Crystal, Space group, System, Theory, Remark, Result, measured
ReMoS₄, "P6̄m2, hexagonal", at p = 4 GPa, PBE+D3(BJ), -, unit-cell edge length a 3.095 angstrom; unit-cell parameter c 11.58 angstrom; volumetric mass density 7.093 g/cc; mean nearest-neighbour (NN) spacing 2.388 angstrom; shortest Mo–neighbor distance in the first coordination shell 2.385 angstrom; distance from molybdenum to the furthest atom in its first coordination sphere 2.385 angstrom, -
WVSe2Te2, -, "sheet, on the lattice of WMoSe2Te2", DFT-PBE, doubtful, electron work function 4.7 eV, -
MnP-type CrAs, -, -, DFT (LDA), -, largest single-site spin moment (m_max) 1.556 Bohr magnetons, "ordered moment 1.67 μB (MnP type, for Cr, double helix)"
alpha-quartz SiO₂, "P3₂21, trigonal", at p = 1.5 GPa, DFT-r2SCAN, doubtful, harmonic mean of the directional hole effective masses 3.143 m0, -